DFT results

## Ge5Si [P-3m1], In substituting for Ge (site 3 of 5), 10% In
DFT-PBEsol results
remark: doubtful
net μ_spin per cell: 0.102 μB
maximum local spin moment: 0.020 μB

## TaVC₂(110) [P4/mmm], slab thickness = 10.9 Å
DFT-PBE results
mean nearest-neighbour (NN) spacing: 2.103 angstrom
film thickness (nucleus to nucleus): 8.812 angstrom
shortest interatomic distance: 1.978 angstrom

## TiSnTaS₆ [R3]
r2SCAN+D3(BJ) results
V/N: 21.2 Å³/atom

## BaSrTiO4 [I4mm]
revPBE results
remark: doubtful
directionally averaged hole effective mass (harmonic mean): 1.817 m_0

## GeCu₂O₄ [I-42m]
DFT-PBE results
lowest optical-branch frequency at the BZ center (negative for an imaginary mode): 98.30 1/cm

## MgZn7O8 [Amm2], neutral O vacancy (site 1 of 5), 32-atom cell
HSEsol results
calculated maximum bandgap in the neighbourhood of the Fermi energy: 2.776 eV
calculated E_gap (HOMO-LUMO): 2.776 eV

## Pt2GeSi [Pmma], (100) surface, 7.5 Å film
DFT-PBE results
E_vac − EF: 4.86 eV

## In₃GaSbAs₃ [Pmm2], Te on the As site (site 2 of 3), 16.7% Te doping, +1% biaxial strain in the (001) plane ({001} in the parent tetragonal cell)
PBEsol+D3 results
calculated E_gap (HOMO-LUMO): 0.000 eV

## Mg₂LaTe₃F [P-6m2], neutral La vacancy defect, +1.6% biaxial strain in the (0001) plane of the ordered structure, 28-atom supercell, referenced to the pure elements
SevenNet-l3i5 (machine-learned potential) results
formation energy E_f: 5.77 eV

## Al₂B₃N₅ [Imm2]
PET-OMAD-S (machine-learned potential) results
formation energy per atom: -1.15 eV atom⁻¹

## mixed-valence perovskite CsAuBr₃(100), slab thickness = 7.9 Å
DFT-PBE results
EA: 4.95 eV

## beta-gallium(II) sulfide [P6₃/mmc], nanosheet, thickness of 2 layers
PET-OMat-S+D3(BJ) (machine-learned potential) results
cleaving energy: 0.30 J m-2